Relaxed structures from a DFT study of these cases:
- the reaction Hf(SCH3)3* + F* + CH3SH(g) → Hf(SCH3)4* + HF(g) at a top Hf atom (originally bonded to 6 F; already out on the surface, 6.3 Å from its lattice site) on fluorinated monoclinic HfO2(-111), with 18.3 F per nm²
- the reaction Hf(SCH3)4* → Hf vacancy + Hf(SCH3)4(g) at a top Hf atom (originally bonded to 6 F; already out on the surface, 6.3 Å from its lattice site) on fluorinated monoclinic HfO2(-111), with 18.3 F per nm²
- the reaction Hf* + 4 F* → Hf vacancy + HfF4(g) at a top Hf atom (originally bonded to 6 F; already out on the surface, 6.3 Å from its lattice site) on fluorinated monoclinic HfO2(-111), with 18.3 F per nm²
- the reaction Hf* + 4 F* + 4 CH3SH(g) → Hf vacancy + Hf(SCH3)4(g) + 4 HF(g) at a top Hf atom (originally bonded to 6 F; already out on the surface, 6.3 Å from its lattice site) on fluorinated monoclinic HfO2(-111), with 18.3 F per nm²
- a top Hf atom (originally bonded to 6 F; already out on the surface, 6.3 Å from its lattice site) carrying 3 SCH3 (the surface has 3 F fewer) on fluorinated monoclinic HfO2(-111), with 18.3 F per nm²
- a top Hf atom (originally bonded to 6 F; already out on the surface, 6.3 Å from its lattice site) carrying 4 SCH3 (the surface has 4 F fewer) on fluorinated monoclinic HfO2(-111), with 18.3 F per nm²

They can include metastable forms and reference structures, such as a clean host or a free molecule. Learned potentials proposed many of the starting structures, and made any amorphous part.

A slab (C4F44H12Hf36O48S4), relaxed in r2SCAN+rVV10 with the first 48 atoms held:
148
Lattice="11.8704 0 0 -4.9449 11.0328 0 0 0 30" pbc="T T F"
F 9.338 1.95 6.002
F 3.736 5.632 6
F -1.868 9.308 6
F 6.496 1.331 6.55
F 0.893 5.012 6.549
F 7.156 8.689 6.55
F 2.478 2.904 6.79
F 8.741 6.584 6.793
F 3.136 10.257 6.793
F -0.059 2.375 6.91
F 6.208 6.051 6.912
F 0.603 9.726 6.913
F 7.902 3.656 7.112
F 2.297 7.333 7.113
F -3.308 11.009 7.113
F 10.588 0.273 7.436
F 4.982 3.952 7.436
F -0.624 7.63 7.437
O 4.238 0.622 7.831
Hf 9.644 2.478 7.787
O -1.368 4.301 7.831
Hf 4.039 6.155 7.787
O 4.898 7.978 7.832
Hf -1.566 9.832 7.787
Hf 6.326 0.195 8.047
Hf 0.721 3.875 8.045
Hf 6.986 7.552 8.046
Hf 3.796 2.488 8.232
Hf -1.809 6.166 8.234
Hf 4.457 9.844 8.233
F 8.348 0.873 8.5
F 2.743 4.551 8.499
F -2.862 8.229 8.502
Hf 0.484 0.349 8.714
Hf 6.749 4.027 8.713
Hf 1.143 7.705 8.713
F 1.806 2.053 8.871
O 5.873 2.157 8.941
F 8.072 5.729 8.873
O 0.267 5.835 8.941
F 2.467 9.407 8.875
O 6.533 9.512 8.942
O -0.677 2.062 9.205
O 5.588 5.74 9.205
O -0.017 9.419 9.206
O 8.494 3.226 9.455
O 2.889 6.904 9.455
O -2.716 10.583 9.456
O 3.795 2.889 10.188
O -1.787 6.597 10.168
O 4.474 10.295 10.169
O 6.602 0.185 10.502
O 1.01 3.868 10.52
O 7.263 7.556 10.485
O 0.221 0.277 10.796
O 6.479 3.936 10.818
O 0.881 7.619 10.82
Hf 5.486 1.983 11.118
Hf -0.113 5.659 11.123
Hf 6.141 9.334 11.096
Hf -0.279 2.312 11.242
O 4.863 7.773 11.23
O 4.203 0.416 11.301
O -1.39 4.084 11.263
Hf 5.982 5.995 11.29
Hf 0.394 9.668 11.31
Hf 8.537 3.498 11.519
O 4.026 5.356 11.533
Hf 2.934 7.152 11.488
Hf -2.671 10.846 11.488
O 9.665 1.695 11.616
O -1.566 9.056 11.58
Hf -2.842 7.461 11.726
Hf 8.383 0.096 11.759
Hf 2.793 3.777 11.79
O 8.023 5.546 11.99
O 2.468 9.197 12.034
O 1.747 1.834 12.072
O 7.233 1.891 12.3
O 1.643 5.595 12.339
O -3.969 9.299 12.274
O -1.203 6.491 12.64
O 4.485 2.846 12.703
O 5.122 10.175 12.653
F -0.194 2.701 13.327
O 5.978 6.292 13.334
O 0.512 10.017 13.342
O 8.664 3.677 13.596
O 3.275 7.315 13.581
O -2.352 10.985 13.717
O 8.053 0.012 13.942
O 2.406 3.694 13.918
O -3.27 7.346 13.867
F 0.73 7.512 13.952
Hf 7.663 5.398 14.106
Hf 1.437 1.752 14.191
Hf 2.179 9.088 14.15
O 0.205 0.164 14.329
Hf -3.528 9.362 14.435
Hf 7.675 2.105 14.455
F 0.025 5.173 14.528
Hf 2.007 5.718 14.535
F 5.648 1.348 14.625
F 6.272 8.744 14.568
F 9.75 1.704 14.719
O 6.434 3.798 14.676
Hf -1.256 6.883 14.686
Hf 5.202 10.779 14.679
Hf 4.48 3.401 14.775
O -1.537 8.887 14.83
O 4.022 5.32 15.012
Hf 4.915 7.104 15.027
Hf -0.619 10.693 14.975
F 3.307 1.639 15.183
F 4.008 9.103 15.217
F 9.289 5.518 15.442
F 6.74 6.314 15.716
F 2.327 7.413 15.734
F 1.179 9.857 15.741
F 0.941 2.478 15.966
F 7.667 1.809 16.332
F -3.779 9.454 16.308
H -1.521 3.407 16.403
F 1.81 4.896 16.364
F -0.327 6.963 16.353
F 5.424 10.722 16.563
F -1.021 10.722 16.809
F 4.793 7.329 16.907
S 4.369 3.007 17.239
C 10.16 3.093 17.427
H 10.303 2.017 17.515
H 6.453 4.136 17.621
H 9.132 3.327 17.695
H 5.081 5.274 17.808
Hf 1.644 3.482 18.004
C 5.442 4.269 18.003
H 1.172 6.577 18.417
H 2.904 7.001 18.487
S -0.63 4 18.585
H 11.828 0.018 18.652
S 1.995 1.288 18.901
C 2.059 6.604 19.046
H 5.424 4.083 19.074
C 0.407 0.576 19.472
S 2.483 4.939 19.693
H -0.267 1.355 19.819
H 1.864 7.237 19.909
H -4.307 10.925 20.286

A slab (C4F44H12Hf36O48S4), relaxed in r2SCAN+rVV10 with the first 48 atoms held:
148
Lattice="11.8704 0 0 -4.9449 11.0328 0 0 0 30" pbc="T T F"
F 9.338 1.95 6.002
F 3.736 5.632 6
F -1.868 9.308 6
F 6.496 1.331 6.55
F 0.893 5.012 6.549
F 7.156 8.689 6.55
F 2.478 2.904 6.79
F 8.741 6.584 6.793
F 3.136 10.257 6.793
F -0.059 2.375 6.91
F 6.208 6.051 6.912
F 0.603 9.726 6.913
F 7.902 3.656 7.112
F 2.297 7.333 7.113
F -3.308 11.009 7.113
F 10.588 0.273 7.436
F 4.982 3.952 7.436
F -0.624 7.63 7.437
O 4.238 0.622 7.831
Hf 9.644 2.478 7.787
O -1.368 4.301 7.831
Hf 4.039 6.155 7.787
O 4.898 7.978 7.832
Hf -1.566 9.832 7.787
Hf 6.326 0.195 8.047
Hf 0.721 3.875 8.045
Hf 6.986 7.552 8.046
Hf 3.796 2.488 8.232
Hf -1.809 6.166 8.234
Hf 4.457 9.844 8.233
F 8.348 0.873 8.5
F 2.743 4.551 8.499
F -2.862 8.229 8.502
Hf 0.484 0.349 8.714
Hf 6.749 4.027 8.713
Hf 1.143 7.705 8.713
F 1.806 2.053 8.871
O 5.873 2.157 8.941
F 8.072 5.729 8.873
O 0.267 5.835 8.941
F 2.467 9.407 8.875
O 6.533 9.512 8.942
O -0.677 2.062 9.205
O 5.588 5.74 9.205
O -0.017 9.419 9.206
O 8.494 3.226 9.455
O 2.889 6.904 9.455
O -2.716 10.583 9.456
O 3.813 2.92 10.164
O -1.812 6.572 10.186
O 4.485 10.281 10.169
O 6.622 0.201 10.499
O 0.989 3.885 10.486
O 7.283 7.531 10.563
O 0.21 0.261 10.805
O 6.487 3.942 10.806
O 0.877 7.618 10.811
Hf 5.503 1.968 11.095
Hf -0.14 5.672 11.112
Hf 6.174 9.33 11.124
O 4.201 0.424 11.2
Hf -0.273 2.309 11.249
O 4.869 7.768 11.231
O -1.398 4.079 11.296
Hf 0.363 9.679 11.299
Hf 5.988 5.986 11.359
Hf 8.529 3.483 11.47
Hf 2.949 7.171 11.465
Hf -2.679 10.862 11.523
O 9.665 1.697 11.597
O 4.027 5.363 11.595
O -1.573 9.048 11.565
Hf 8.394 0.108 11.731
Hf 2.756 3.753 11.728
Hf -2.83 7.465 11.804
O 1.706 1.872 12.029
O 2.438 9.197 12.001
O 8.038 5.472 12.103
O 7.272 1.931 12.313
O 1.64 5.607 12.313
O -3.95 9.302 12.347
O 4.431 2.819 12.612
O 5.104 10.159 12.646
O -1.141 6.489 12.677
F -0.221 2.666 13.338
O 0.459 10.082 13.322
O 6.009 6.375 13.392
O 2.689 0.092 13.592
F 8.82 3.61 13.625
O 3.242 7.342 13.615
O 2.412 3.671 13.878
O -3.23 7.349 13.897
O 3.089 11.014 13.864
F 0.771 7.528 14.041
Hf 2.127 9.174 14.077
O 6.434 3.789 14.204
Hf 7.664 5.414 14.217
O 0.163 0.112 14.285
Hf 1.409 1.711 14.261
Hf 2.099 5.685 14.376
O 5.572 1.389 14.642
Hf 7.488 1.976 14.553
Hf 4.526 3.285 14.594
F 6.174 8.743 14.594
Hf -3.531 9.388 14.587
Hf -1.202 6.984 14.73
Hf 5.167 10.73 14.673
F 9.621 1.635 14.821
F 0.199 5.247 14.827
O -1.497 8.954 14.784
O 4.031 5.23 15.03
Hf -0.686 10.833 15.016
Hf 4.853 7.077 15.11
F -2.414 5.462 15.289
F 3.87 9.097 15.297
F 3.244 1.821 15.372
F 1.045 9.692 15.702
F 6.652 6.212 15.78
F 0.755 2.465 15.891
F 2.374 6.957 15.904
F -2.754 10.828 15.913
F 7.463 0.8 16.283
F 8.038 8.526 16.264
H -1.498 3.549 16.503
F -0.555 7.063 16.524
F 5.55 10.637 16.543
F 5.103 3.128 16.589
S 7.973 3.552 16.659
F 4.823 7.387 16.976
C 9.663 3.185 17.241
H 9.785 2.115 17.39
S 4.58 0.1 17.616
H 2.828 1.775 17.884
Hf 6.399 1.893 17.913
H 2.296 9.831 18.125
H 9.792 3.709 18.185
H 4.052 10.117 18.237
H 2.296 0.133 18.319
H 5.9 5.314 18.276
C 3.106 0.853 18.388
H 4.212 4.771 18.398
C 3.112 10.128 18.782
C 5.141 4.916 18.944
H 3.355 1.055 19.426
S 7.794 0.767 19.492
H 3.162 9.433 19.617
S 5.698 3.339 19.688
H 4.977 5.618 19.758

A slab (C4F44H12Hf36O48S4), relaxed in r2SCAN+rVV10 with the first 48 atoms held:
148
Lattice="11.8704 0 0 -4.9449 11.0328 0 0 0 30" pbc="T T F"
F 9.338 1.95 6.002
F 3.736 5.632 6
F -1.868 9.308 6
F 6.496 1.331 6.55
F 0.893 5.012 6.549
F 7.156 8.689 6.55
F 2.478 2.904 6.79
F 8.741 6.584 6.793
F 3.136 10.257 6.793
F -0.059 2.375 6.91
F 6.208 6.051 6.912
F 0.603 9.726 6.913
F 7.902 3.656 7.112
F 2.297 7.333 7.113
F -3.308 11.009 7.113
F 10.588 0.273 7.436
F 4.982 3.952 7.436
F -0.624 7.63 7.437
O 4.238 0.622 7.831
Hf 9.644 2.478 7.787
O -1.368 4.301 7.831
Hf 4.039 6.155 7.787
O 4.898 7.978 7.832
Hf -1.566 9.832 7.787
Hf 6.326 0.195 8.047
Hf 0.721 3.875 8.045
Hf 6.986 7.552 8.046
Hf 3.796 2.488 8.232
Hf -1.809 6.166 8.234
Hf 4.457 9.844 8.233
F 8.348 0.873 8.5
F 2.743 4.551 8.499
F -2.862 8.229 8.502
Hf 0.484 0.349 8.714
Hf 6.749 4.027 8.713
Hf 1.143 7.705 8.713
F 1.806 2.053 8.871
O 5.873 2.157 8.941
F 8.072 5.729 8.873
O 0.267 5.835 8.941
F 2.467 9.407 8.875
O 6.533 9.512 8.942
O -0.677 2.062 9.205
O 5.588 5.74 9.205
O -0.017 9.419 9.206
O 8.494 3.226 9.455
O 2.889 6.904 9.455
O -2.716 10.583 9.456
O 3.813 2.92 10.164
O -1.812 6.572 10.186
O 4.485 10.28 10.169
O 6.622 0.2 10.5
O 0.989 3.885 10.486
O 7.283 7.531 10.563
O 0.21 0.261 10.805
O 6.487 3.941 10.806
O 0.877 7.618 10.811
Hf 5.503 1.968 11.095
Hf -0.14 5.672 11.112
Hf 6.174 9.33 11.124
O 4.201 0.424 11.201
Hf -0.273 2.309 11.248
O 4.869 7.768 11.232
O -1.398 4.079 11.296
Hf 0.363 9.679 11.299
Hf 5.988 5.985 11.359
Hf 8.529 3.482 11.47
Hf 2.948 7.17 11.465
Hf -2.679 10.862 11.523
O 9.665 1.697 11.596
O 4.027 5.363 11.594
O -1.573 9.048 11.565
Hf 8.394 0.108 11.732
Hf 2.756 3.753 11.727
Hf -2.83 7.465 11.804
O 1.706 1.872 12.028
O 2.438 9.196 12.001
O 8.037 5.471 12.102
O 7.272 1.931 12.313
O 1.64 5.606 12.312
O -3.95 9.302 12.347
O 4.431 2.821 12.612
O 5.105 10.161 12.647
O -1.142 6.489 12.677
F -0.222 2.664 13.337
O 0.459 10.081 13.322
O 6.009 6.374 13.392
O 2.687 0.092 13.593
F 8.82 3.611 13.625
O 3.241 7.341 13.618
O 2.412 3.67 13.877
O -3.23 7.348 13.897
O 3.088 11.013 13.864
F 0.771 7.528 14.041
Hf 2.127 9.174 14.076
O 6.434 3.788 14.205
Hf 7.664 5.413 14.216
O 0.163 0.111 14.288
Hf 1.408 1.711 14.26
Hf 2.098 5.684 14.377
O 5.57 1.388 14.639
Hf 7.487 1.975 14.555
Hf 4.526 3.284 14.594
F 6.174 8.743 14.592
Hf -3.531 9.388 14.588
Hf -1.202 6.983 14.729
Hf 5.167 10.729 14.674
F 9.62 1.634 14.82
F 0.197 5.246 14.825
O -1.497 8.953 14.782
O 4.032 5.229 15.027
Hf -0.686 10.832 15.018
Hf 4.855 7.076 15.107
F -2.414 5.461 15.29
F 3.869 9.096 15.298
F 3.243 1.821 15.373
F 1.044 9.691 15.703
F 6.653 6.21 15.779
F 0.756 2.466 15.89
F 2.366 6.949 15.908
F -2.749 10.823 15.916
F 7.46 0.801 16.282
F 8.034 8.525 16.264
H -1.496 3.544 16.5
F -0.557 7.064 16.524
F 5.546 10.638 16.545
F 5.105 3.127 16.588
S 7.976 3.551 16.662
F 4.821 7.384 16.974
C 9.666 3.183 17.241
H 9.788 2.114 17.394
S 4.582 0.103 17.618
H 2.822 1.772 17.874
Hf 6.4 1.896 17.918
H 2.274 9.833 18.121
H 9.799 3.711 18.183
H 4.035 10.098 18.225
H 2.297 0.131 18.322
H 5.915 5.307 18.271
C 3.104 0.855 18.386
H 4.22 4.789 18.412
C 3.097 10.119 18.773
C 5.157 4.922 18.948
H 3.352 1.067 19.422
S 7.802 0.761 19.487
H 3.141 9.421 19.607
S 5.699 3.34 19.693
H 5.012 5.63 19.761

A slab (C4F44H12Hf36O48S4), relaxed in r2SCAN+rVV10 with the first 48 atoms held:
148
Lattice="11.8704 0 0 -4.9449 11.0328 0 0 0 30" pbc="T T F"
F 9.338 1.95 6.002
F 3.736 5.632 6
F -1.868 9.308 6
F 6.496 1.331 6.55
F 0.893 5.012 6.549
F 7.156 8.689 6.55
F 2.478 2.904 6.79
F 8.741 6.584 6.793
F 3.136 10.257 6.793
F -0.059 2.375 6.91
F 6.208 6.051 6.912
F 0.603 9.726 6.913
F 7.902 3.656 7.112
F 2.297 7.333 7.113
F -3.308 11.009 7.113
F 10.588 0.273 7.436
F 4.982 3.952 7.436
F -0.624 7.63 7.437
O 4.238 0.622 7.831
Hf 9.644 2.478 7.787
O -1.368 4.301 7.831
Hf 4.039 6.155 7.787
O 4.898 7.978 7.832
Hf -1.566 9.832 7.787
Hf 6.326 0.195 8.047
Hf 0.721 3.875 8.045
Hf 6.986 7.552 8.046
Hf 3.796 2.488 8.232
Hf -1.809 6.166 8.234
Hf 4.457 9.844 8.233
F 8.348 0.873 8.5
F 2.743 4.551 8.499
F -2.862 8.229 8.502
Hf 0.484 0.349 8.714
Hf 6.749 4.027 8.713
Hf 1.143 7.705 8.713
F 1.806 2.053 8.871
O 5.873 2.157 8.941
F 8.072 5.729 8.873
O 0.267 5.835 8.941
F 2.467 9.407 8.875
O 6.533 9.512 8.942
O -0.677 2.062 9.205
O 5.588 5.74 9.205
O -0.017 9.419 9.206
O 8.494 3.226 9.455
O 2.889 6.904 9.455
O -2.716 10.583 9.456
O 3.813 2.923 10.171
O -1.808 6.571 10.185
O 4.484 10.285 10.167
O 6.622 0.21 10.503
O 0.995 3.883 10.496
O 7.282 7.532 10.549
O 0.211 0.263 10.806
O 6.485 3.94 10.805
O 0.876 7.617 10.811
Hf 5.499 1.974 11.109
Hf -0.136 5.668 11.116
Hf 6.17 9.331 11.121
O 4.197 0.425 11.197
Hf -0.268 2.312 11.248
O 4.865 7.77 11.228
O -1.398 4.078 11.296
Hf 5.989 5.988 11.336
Hf 0.363 9.685 11.295
Hf 8.528 3.476 11.47
Hf 2.945 7.167 11.463
Hf -2.68 10.858 11.523
O 9.665 1.699 11.594
O 4.031 5.364 11.593
O -1.568 9.045 11.563
Hf 8.39 0.12 11.732
Hf 2.77 3.749 11.747
Hf -2.825 7.466 11.794
O 1.713 1.869 12.034
O 2.435 9.201 11.988
O 8.038 5.468 12.084
O 7.266 1.943 12.333
O 1.644 5.605 12.317
O -3.951 9.292 12.336
O 4.436 2.806 12.642
O 5.1 10.163 12.644
O -1.144 6.48 12.679
F -0.222 2.667 13.333
O 0.464 10.115 13.318
O 6.024 6.387 13.365
O 2.674 0.052 13.591
F 8.812 3.623 13.638
O 3.233 7.352 13.617
O 2.412 3.673 13.901
O -3.226 7.34 13.885
O 3.088 11.028 13.858
F 0.771 7.529 14.052
Hf 2.133 9.184 14.056
Hf 7.668 5.421 14.183
O 0.169 0.108 14.279
Hf 1.411 1.706 14.25
O 6.444 3.791 14.288
Hf 2.095 5.688 14.387
Hf 7.494 1.973 14.611
F 6.194 8.75 14.56
Hf -3.521 9.381 14.579
Hf 4.522 3.305 14.657
Hf -1.211 6.956 14.74
Hf 5.173 10.739 14.667
O 5.594 1.407 14.781
F 9.635 1.643 14.818
F 0.184 5.236 14.814
O -1.484 8.928 14.773
O 4.057 5.264 14.972
Hf -0.686 10.803 15.025
Hf 4.882 7.099 15.054
F 3.251 1.751 15.311
F 9.407 5.454 15.332
F 3.879 9.104 15.263
F 1.061 9.66 15.683
F 6.661 6.194 15.757
F 0.759 2.441 15.886
F 2.357 6.905 15.941
F -2.732 10.783 15.933
F 8.046 8.497 16.247
F 7.562 0.666 16.304
F -0.564 7.041 16.532
F 5.581 10.619 16.528
H -1.483 3.458 16.564
S 7.988 3.398 16.797
F 4.879 7.475 16.91
S 4.66 3.234 17.248
C 9.71 3.04 17.305
H 9.875 1.97 17.404
S -0.309 10.906 17.624
H 5.885 5.248 17.855
H 4.117 5.466 17.932
H 4.046 9.644 17.884
Hf 6.588 1.544 18.037
H 2.301 9.259 17.972
H 2.764 1.362 18.059
C 4.942 4.791 18.14
H 9.858 3.529 18.266
C 3.171 0.468 18.524
C 3.187 9.544 18.539
H -2.503 10.695 18.509
H 4.964 4.535 19.196
H 3.393 8.772 19.277
S 7.862 0.07 19.451
H 3.471 0.681 19.548
F 6.427 2.619 19.586
